crystal & space group & case & functional & remark & result \\
\hline
Ba4Pt5Cd & C2/m & - & isotropic Eliashberg theory in r2SCAN & - & superconducting temperature by isotropic Eliashberg theory in r2SCAN 0.0 K \\
TlNpO4 & P2_1/c, No. 14 & temperature: 300 & Boltzmann equation in PET-OMat, on a structure that the potential relaxed and DFT didn't & - & mean lattice thermal conductivity at 300 K by the Boltzmann equation in a learned potential 0.80 W/(m K); lattice thermal conductivity in its best direction at 300 K by the Boltzmann equation in a learned potential 1.11 W/(m K); lattice thermal conductivity in its worst direction at 300 K by the Boltzmann equation in a learned potential 0.21 W/(m K); ratio of the best direction's lattice thermal conductivity to the worst's at 300 K by the Boltzmann equation in a learned potential 5.32; mean lattice thermal conductivity with one isotope of each element at 300 K by the Boltzmann equation in a learned potential 0.80 W/(m K); mean width of the phonons, as a share of their frequency, at 300 K by the Boltzmann equation in a learned potential 7.92 % \\
Ba6Y17InO32 & Pm, No. 6 & - & r2SCAN+rVV10 with independent particles and HSE06's gap, at long wavelengths & - & long-wave birefringence by independent particles 0.037; long-wave refractive index by independent particles 2.02 \\
NaInSb4 & Pnma, No. 62 & - & r2SCAN & - & volume 33.4 Å³ per atom \\
MgCd2Sb2 & Ibca, No. 73 & temperature: 300 & Boltzmann equation in PET-MAD, on a structure that the potential relaxed and DFT didn't & - & mean width of the phonons, as a share of their frequency, at 300 K by the Boltzmann equation in a learned potential 9.79 % \\
AuGaO2 & R-3m, No. 166 & - & HSE06 & - & calculated least direct gap 2.98 eV \\
ScTa2CN2 & R-3m, No. 166 & - & revTPSS & - & net magnetic moment 0.00 μB per atom \\
Na2W2O7 & Ima2, No. 46 & - & DD-r2SCANH with spin-orbit coupling & - & excess of the least direct gap over the band gap by DD-r2SCANH 0.00 eV \\
Zn2AlO2N & Cmc21 & (100) surface & r2SCAN & - & ionization potential 5.78 eV \\
MgGa2GeN4 & Pmn2_1, No. 31 & - & HSE06 & - & formation energy -0.59 eV per atom \\
Cs2RbBi2NbV2O12(110) slab & C2/c, No. 15 & - & PBEsol & - & surface energy 0.34 J/m² \\
CsBa2SiO4F & I4/mcm & - & r2SCAN & - & static dielectric constant 13.0 \\
Sc2Ru3Si(10-11) slab & P6_3/mmc, No. 194 & - & r2SCAN & - & surface energy 1.99 J/m² \\
IrSb2 & P2_1/c, No. 14 & element: Sb & r2SCAN+rVV10, harmonic & - & root-mean-square displacement of Sb along one axis at 298 K by r2SCAN with dispersion forces 0.063 Å \\
CaLaAgS3 & Pnma, No. 62 & - & r2SCAN & - & formation energy -1.86 eV per atom \\
Ge2NbN4 & P6_3/mmc, No. 194 & - & r2SCAN & the magnetic order is undecided & net magnetic moment 0.13 μB per atom \\
ScAlCO & R-3m, No. 166 & start: r²SCAN & G0W0 from r2SCAN & - & least direct gap by G0W0 from r2SCAN 2.85 eV; excess of the least direct gap over the band gap by G0W0 from r2SCAN 1.32 eV \\
Cs6TlGaSb4 & P-1 & - & r2SCAN & - & lattice thermal conductivity in its best direction at 300 K by the Boltzmann equation in r2SCAN 0.21 W/(m K) \\
Pd3SnO8 & Pmn21 & - & HSE06 & - & calculated band gap 1.57 eV \\
Ba2N & R-3m & spin-orbit: if heavy & r2SCAN & - & phonon-limited resistivity at 300 K along the best direction 44.56 μΩ cm; ratio of the highest to the lowest resistivity by direction 20.02; phonon-limited resistivity at 77 K by Ziman's formula in r2SCAN, with any correction for spin-orbit coupling 10.26 μΩ cm; rise of the phonon-limited resistivity with temperature at 300 K in r2SCAN, with any correction for spin-orbit coupling 0.369 % per K; Drude lifetime of the electrons at 300 K in r2SCAN, with any correction for spin-orbit coupling 16.6 fs; plasma energy in r2SCAN, with any correction for spin-orbit coupling 2.13 eV \\
CaZrO2(0001) slab & P6_3/mmc, No. 194 & - & r2SCAN & - & surface energy 1.57 J/m² \\
CsSc4SbS4 & P-6m2, No. 187 & spin-orbit: if heavy & the Boltzmann equation for a metal (r2SCAN, scaled by Ziman's formula, with PBEsol's spin-orbit correction) & - & phonon-limited resistivity at 77 K by Ziman's formula in r2SCAN, with any correction for spin-orbit coupling 7.99 μΩ cm \\
BiCuVO5 & P2_12_12_1, No. 19 & - & r2SCAN & - & bulk modulus 46 GPa \\
LiGa3As2Se2 & P-4m2, No. 115 & - & a fit to the RPA's screening (on r2SCAN's bands) & - & inverse range of the screening 1.18 Å⁻¹ \\
C14 WBe2 & - & - & r2SCAN & - & resistivity at 300 K of a square wire 8 nm wide in r2SCAN 40.6 μΩ cm \\
SrNi2Ge & R-3m & (0001) surface, no spin & r2SCAN & - & surface energy 1.04 J/m² \\
CaGeSeO6(11-24) slab & P-6c2, No. 188 & - & r2SCAN & - & surface energy 0.91 J/m² \\
Ag2HgZn2 & R-3m, No. 166 & - & r2SCAN+rVV10 & - & volume 16.8 Å³ per atom \\
Be2SeS & Pna21 & - & DD-RSH-CAM with spin-orbit coupling & - & calculated band gap 4.78 eV \\
Pb2BiMgTiNbO9 & P3c1 & - & HSE06 & - & calculated band gap 4.14 eV \\
TaNbN2 & P-6m2 & - & PBEsol & - & phonon-limited resistivity at 300 K along the best direction, with spin-orbit coupling 29.26 μΩ cm; ratio of the highest to the lowest resistivity by direction, with spin-orbit coupling 11.71; phonon-limited resistivity at 77 K by Ziman's formula, with spin-orbit coupling 2.48 μΩ cm; rise of the phonon-limited resistivity with temperature at 300 K, with spin-orbit coupling 0.491 % per K; Drude lifetime of the electrons at 300 K, with spin-orbit coupling 36.6 fs; plasma energy in PBEsol, with spin-orbit coupling 1.78 eV \\
K2NaSbSeS3 & P2_1, No. 4 & - & r2SCAN & - & electronic permittivity by r2SCAN 4.12 \\